Calculated properties

crystal & symmetry & system & functional & remark & result \\
\hline
4H-SiC & - & interstitial nickel (Ni$_\text{i}$), in the lowest-lying minimum on its diffusion path & HSE06 hybrid DFT & not checked against measurements & lowest eigenvalue of the elastic dipole tensor in charge state 0 (positive for lattice expansion) 12.1 eV; intermediate eigenvalue of the elastic dipole tensor in charge state 0 (positive for lattice expansion) 12.2 eV; elastic dipole tensor, max. principal value (q = 0, > 0 for expansion) 12.2 eV \\
beta-Ga2O3 & C2/m & interstitial Cl, in the lowest form on its migration path & r2SCAN meta-GGA & a rival form or path lies close; not checked against measurements & lowest principal value of the elastic dipole tensor for q = +1, E$_{F}$ = E$_{VBM}$ (positive = expansive) 15.0 eV; intermediate principal component of the defect elastic dipole in charge state +1, Fermi energy at the valence-band maximum, positive for a defect that expands the host 18.2 eV; largest eigenvalue of the defect force-dipole tensor at charge +1, with the Fermi level at the valence band edge (positive when the defect expands the lattice) 36.6 eV \\